DFT results

Crystal; Symmetry; System; Functional; Result
tetragonal PtFr₂F₅; P4/mmm; -; r²SCAN; formation energy -2.28 eV per atom
orthorhombic Ga₄Ti₃; Immm; +2% [100] uniaxial strain, lateral dimensions fixed; PET-OMAD-S (machine-learned potential); "energy relative to the unstrained cell 2.804 meV/atom; uniaxial stress, positive in tension 2.853 GPa"